First-principles data

At the r2SCAN+rVV10//rev-vdW-DF2 level, the reaction CH3CH2OH* → CH3CH2O* + H* on Mo(110) precovered with 8.9 Cl per nm² (1.12 nm² cell) (remark: the same calculation in rev-vdW-DF2 missed its lab check on clean surfaces' barriers; the layer rearranges into a higher form than its reference, and a lower one may exist) shows a reverse activation barrier from the separately adsorbed products of 1.51 eV. According to optB88-vdW//rev-vdW-DF2, SiH2I2* → SiH2I* + I* on Co/Si-terminated CoSi(100) with 0.6 iPr-dad per nm² (1.56 nm² cell, iPr-dad: 1,4-diisopropyl-1,4-diazabutadiene) (remark: the same calculation in rev-vdW-DF2 missed its lab check on clean surfaces' barriers) has a reverse activation barrier from the separately adsorbed products of 0.75 eV and an energy of the transition state relative to the gas-phase reactant of -2.40 eV. At the r2SCAN+rVV10//rev-vdW-DF2 level, the reaction SiH3Cl* → SiH2Cl* + H* on Ni/Si-terminated NiSi(111) precovered with 6.9 Cl per nm² (1.16 nm² cell) (remark: the same calculation in rev-vdW-DF2 missed its lab check on clean surfaces' barriers; the layer rearranges into a higher form than its reference, and a lower one may exist) shows a reverse activation barrier from the separately adsorbed products of 0.81 eV. According to r2SCAN+rVV10//rev-vdW-DF2, the reaction H2* → 2 H* on Al/Sc-terminated Al3Sc(111) precovered with 16.4 Al per nm² (1.16 nm² cell) (remark: the same calculation in rev-vdW-DF2 missed its lab check on clean surfaces' barriers; the surface itself rearranges) has a reverse activation barrier from the separately adsorbed products of 1.15 eV. At the rev-vdW-DF2 level, the reaction SiH3Cl* → SiH2Cl* + H* on Si-terminated CoSi2(111) precovered with 6.3 CH2CHCH2 per nm² (1.12 nm² cell) (remark: this method missed its lab check on clean surfaces' barriers; the surface itself rearranges; the layer rearranges into a higher form than its reference, and a lower one may exist; the barrier may be too high, as the path starts above the reactants' lowest state; the search may have missed a lower arrangement of the layer; a lower path may have been missed; DFT didn't follow the whole path) shows a reverse activation barrier from the separately adsorbed products of 1.55 eV. According to optB88-vdW//rev-vdW-DF2, the reaction SiH4* → SiH3* + H* on Si-terminated tetragonal WSi2(112) precovered with 18.5 W per nm² (1.24 nm² cell) (remark: the same calculation in rev-vdW-DF2 missed its lab check on clean surfaces' barriers; an adsorbed state may be short-lived; the surface itself rearranges; the layer rearranges into a higher form than its reference, and a lower one may exist; the layer is metastable; only an estimate, as no saddle converged) has a reverse activation barrier from the separately adsorbed products of 1.43 eV. At the r2SCAN+rVV10//rev-vdW-DF2 level, O2(ads) → 2 O(ads) on the Ir(111) surface with a preadsorbed Me-amd coverage of 2.5 nm⁻² (1.61 nm² cell, Me-amd: N,N'-dimethylacetamidinate) (remark: the same calculation in rev-vdW-DF2 missed its lab check on clean surfaces' barriers) shows a reverse activation barrier from the separately adsorbed products of 2.47 eV. At the r2SCAN+rVV10//rev-vdW-DF2 level, the surface reaction MoOBr* → MoBr* + O* over Si-terminated Mo3Si(110) with a preadsorbed O density of 8.9 per nm² (1.35 nm² cell) (remark: the same calculation in rev-vdW-DF2 missed its lab check on clean surfaces' barriers; the surface itself rearranges; the layer rearranges into a lower form than its reference; the layer has a lower arrangement that the search missed; the layer rearranges into a higher form than its reference, and a lower one may exist) shows a reverse activation barrier from the separately adsorbed products of 0.62 eV.